Calculated properties

Task: estimate the r²SCAN+D3(BJ)-ATM result for ZnGa2SiO6 (P-3m1).
Answer: enthalpy of formation -1.98 eV per atom

Task: estimate the r²SCAN+D3(BJ)-ATM+SOC result for Sr<sub>2</sub>CdBi<sub>2</sub> (Cmc2<sub>1</sub>, No. 36).
Answer: enthalpy of formation -0.88 eV per atom

Task: estimate the r²SCAN+SOC result for Sc<sub>4</sub>Ta<sub>4</sub>Sn<sub>3</sub>Ge (I4mm, No. 107).
Answer: enthalpy of formation -0.48 eV per atom

Task: estimate the MACE-MPA-0 (machine-learned potential) result for Mg<sub>3</sub>ZrRh<sub>4</sub> (P4/mmm, No. 123).
Answer: enthalpy of formation -0.69 eV per atom